In8P7As (R3m)
functional: r2SCAN
harmonic average of the effective mass of holes over crystal directions: 0.195 m₀

Ag2PAsO6 (P-1)
functional: r2SCAN
remark: doubtful
harmonic average of the effective mass of holes over crystal directions: 2.170 m₀

Cd3Zn3S2Te4 (Cm)
functional: r2SCAN+D3(BJ)-ATM
harmonic average of the effective mass of holes over crystal directions: 0.274 m₀

Rb2NaLiSe2 (P-4m2)
functional: PBEsol
harmonic average of the effective mass of holes over crystal directions: 1.007 m₀
arithmetic mean of the Voigt and Reuss shear moduli: 11.87 GPa
isotropic Young's modulus in the Voigt–Reuss–Hill (VRH) scheme: 30.34 GPa
elastic stiffness c11: 40.79 GPa
elastic stiffness c12: 11.53 GPa

In4AlP5 (Imm2)
functional: PBEsol
harmonic average of the effective mass of holes over crystal directions: 0.186 m₀
arithmetic mean of the Voigt and Reuss shear moduli: 34.58 GPa
isotropic Young's modulus in the Voigt–Reuss–Hill (VRH) scheme: 89.16 GPa
Γ-point frequency of the computational cell's topmost phonon branch: 413.2 1/cm
Poisson's ratio (Voigt–Reuss–Hill average): 0.289
theoretical Vickers hardness (H_v, empirical model): 5.222 GPa

Y2S2Te (P-3m1)
functional: LDA
harmonic average of the effective mass of holes over crystal directions: 0.341 m₀

Cs2AuI (R3m)
functional: SCAN+rVV10
harmonic average of the effective mass of holes over crystal directions: 0.882 m₀

K2ZrH6 (P-62m)
functional: r2SCAN
harmonic average of the effective mass of holes over crystal directions: 2.584 m₀

AgCu2VSe4 (P-42m)
functional: BLYP
harmonic average of the effective mass of holes over crystal directions: 0.814 m₀

Zn2Hg2SeS3 (P1)
functional: r2SCAN
harmonic average of the effective mass of holes over crystal directions: 0.434 m₀

CaInO6I (P312)
functional: r2SCAN
harmonic average of the effective mass of holes over crystal directions: 4.292 m₀

Sr2Ge (Fm-3m)
functional: MGGAC
harmonic average of the effective mass of holes over crystal directions: 0.733 m₀

ScNbO4 (I4_1/a)
functional: r2SCAN+D3(BJ)-ATM
harmonic average of the effective mass of holes over crystal directions: 1.857 m₀

Ca3Ga2As4 (C2/c)
functional: r2SCAN
harmonic average of the effective mass of holes over crystal directions: 0.240 m₀

Y2SiGeO7 (P2_1/m)
functional: r2SCAN+D3(BJ)-ATM
remark: doubtful
harmonic average of the effective mass of holes over crystal directions: 4.239 m₀

KTlH2Cl4 (I422)
functional: LDA
harmonic average of the effective mass of holes over crystal directions: 0.541 m₀

TeSeO6 (R-3), 1 + 1 superlattice
functional: r2SCAN+rVV10
harmonic average of the effective mass of holes over crystal directions: 2.107 m₀

MgCd6Se6Te (R3m)
functional: LDA
harmonic average of the effective mass of holes over crystal directions: 0.248 m₀

MgLi2SiTe4 (I-42m)
functional: r2SCAN
remark: doubtful
harmonic average of the effective mass of holes over crystal directions: 0.996 m₀

Rb2ZnO2 (Ibam)
functional: r2SCAN
remark: doubtful
harmonic average of the effective mass of holes over crystal directions: 5.592 m₀

BeAg2SiSe4 (I-4)
functional: r2SCAN
remark: doubtful
harmonic average of the effective mass of holes over crystal directions: 0.475 m₀

Ag2ThBr6 (P-31m)
functional: BEEF-vdW
remark: doubtful
harmonic average of the effective mass of holes over crystal directions: 1.654 m₀

Li3Nb2BiO9 (P-3m1)
functional: vdW-DF3-opt1
harmonic average of the effective mass of holes over crystal directions: 1.702 m₀

Zn5S3Te2 (I-4m2)
functional: PBEsol
remark: doubtful
harmonic average of the effective mass of holes over crystal directions: 0.276 m₀

CdHg2MgS4 (Cm)
functional: r2SCAN+rVV10
harmonic average of the effective mass of holes over crystal directions: 0.308 m₀

NaLi2SeCl (I4mm)
functional: PBEsol
harmonic average of the effective mass of holes over crystal directions: 1.029 m₀

CaPb2BrCl5 (Cm)
functional: TASK
harmonic average of the effective mass of holes over crystal directions: 2.645 m₀

B2CS (I-42d)
functional: LMBJ
harmonic average of the effective mass of holes over crystal directions: 0.388 m₀

Ag2CdSiS2Se2 (Fmm2)
functional: SCAN
harmonic average of the effective mass of holes over crystal directions: 0.723 m₀

KInS3 (Cmc2_1)
functional: BEEF-vdW
harmonic average of the effective mass of holes over crystal directions: 1.012 m₀

MgCu2InGaS5 (Cm)
functional: r2SCAN
harmonic average of the effective mass of holes over crystal directions: 0.537 m₀
Γ-point frequency of the computational cell's topmost phonon branch: 393.9 1/cm
E_mix (ref. MgCu2In2S5 and MgCu2Ga2S5, both Cm): 3.623 meV atom⁻¹

SrGe2Se3 (P-3m1)
functional: MS-B86bl
harmonic average of the effective mass of holes over crystal directions: 0.361 m₀